Q: What does PBEsol+DMFT give for neutral antisite Bi on the Ni sublattice (Bi_Ni) in AuNiBi2 (P-3m1) (36-atom cell)?
A: The largest lasting magnetic moment of any d shell in the paramagnetic regime is 0.054 μ_B and the maximum instantaneous local moment of a d shell is 0.951 μ_B.

Q: What does HSE06 give for a thin (10-10)-oriented layer of Ca3Mg3In2Ga (about 14 Å thick (on the ordered crystal's own axes), with Ba for the outermost Ca)?
A: The calculated energy gap is 0.00 eV.

Experiment gives bulk PdPS (Pbcn) a band gap of 1.4 eV (single crystal, 300 to 450 K, thermal gap, twice the activation energy, resistivity vs temperature).
Q: What does HSE06+D3 give for an atomically thin sheet of palladium phosphide sulfide (Pbcn) (2 layers)?
A: The calculated lowest direct band-gap energy E_dir is 2.285 eV.

Q: What does HSE06+D3(BJ) give for an atomically thin sheet of Ga6Se5S (Cm) (2 layers)?
A: The calculated energy gap is 2.51 eV.

Q: What does r²SCAN give for Nb2Ru3 (I4/mmm)?
A: The cell volume per atom is 15.6 Å^3/atom.

Q: What does HSE06 give for LiCNS (Pnma)?
A: The calculated largest energy gap near the Fermi level is 4.818 eV and the calculated electronic gap between occupied and empty levels is 4.818 eV.

Q: What does PBEsol give for manganese disilicide (I4/mmm)?
A: The single-crystal elastic constant C12 is 181.3 GPa, the single-crystal elastic constant C13 is 111.5 GPa, the single-crystal elastic constant C33 is 464.4 GPa, the single-crystal elastic constant C44 is 178.2 GPa, the largest atomic spin magnetic moment is 0.992 μ_B and the MCA energy (positive for easy-axis anisotropy) is 0.009 meV/atom.

Q: What does PET-OMAD-S (machine-learned potential) give for CaZnSn(10-10) (P63mc) (12.0 Å film)?
A: The surface energy σ is 1.21 J m-2.

Task: estimate the PBEsol result for Y5Bi4Te (I4/m).
Answer: single-crystal elastic constant C33 155.2 GPa, single-crystal elastic constant C44 21.39 GPa, Poisson's ratio (Hill) 0.261, vL (polycrystal) 3.720 km s⁻¹, isotropic aggregate VS 2.117 km s⁻¹ and elastic-constant Debye temperature TD 225.7 K

Q: What does PBEsol give for U2Pd2Sn(100) (P4/mbm) (3.7 Å film)?
A: The net magnetic moment μ is 0.92 μB per atom.

Q: What does LDA give for CrNi2(001) (I4/mmm) (5.3 Å film)?
A: The surface energy σ is 3.05 J m-2.

Task: estimate the PBEsol result for the (10-10) surface of Pt5Ni (P-62m) (16.3 Å film).
Answer: mean nearest-neighbor separation 2.626 Å, film thickness (nucleus to nucleus) 14.74 Å and shortest nearest-neighbor distance 2.573 Å